[r²SCAN+D3(BJ)] Na2TeI6 [R-3] (remark: doubtful): hole mass (harmonic mean over directions) = 1.385 m_e
[HSE06+D3(BJ)] ordered Hf0.25Zr0.75S2 [P2/m], isolated sheet, 2-layer-thick film (remark: doubtful: the result may have an error that comes from the set-up or the analysis): electron effective mass = 0.49 electron masses
[r²SCAN+rVV10] CdI2-type ZrTe2, substitutional K impurity at the Zr site, site fraction 1/9: substitution energy = 3.41 eV
[r²SCAN+rVV10] Ba2AgO4 [I4/mmm] (remark: doubtful: it includes the strain energy of another functional's geometry): formation energy = -1.89 eV per atom
[HSE06] La4HfAs5 [I4], (100) surface, 14.1 Å film: density of states within about 0.2 eV of the Fermi level = 0.190 states/eV per atom
[PET-OMat-S (machine-learned potential)] ordered Hf0.5Ti0.5Ir2Ga [Cmmm]: formation energy = -0.79 eV per atom
[PBEsol] YMn4Al8 [I4/mmm]: density of states within about 0.4 eV of the Fermi level = 0.688 states/eV per atom
[r²SCAN+D3(BJ)+SOC] Ta3Mo(010) [P2_1/m], 4.6 Å slab (remark: doubtful: it includes the strain energy of another functional's geometry): surface energy = 3.15 J/m²
[PBEsol] ordered Ba0.75Sr0.25Mg [P4/mmm], neutral Ba on the Mg site (14-fold site), 32-atom host supercell: density of states within about 0.4 eV of the Fermi level = 0.996 states/eV per atom
[MS0] La2AgP2O [C2/m] (remark: doubtful: it includes the strain energy of another functional's geometry): formation energy = -1.80 eV per atom
[SevenNet-0 (machine-learned potential)] MgZnSi2As4 [Ama2]: bulk modulus = 53 GPa
[r2SCAN] Hf6IrSb2 [P31m], substitutional In impurity at the Sb site, site fraction 1/6: density of states within about 0.4 eV of the Fermi level = 0.640 states/eV per atom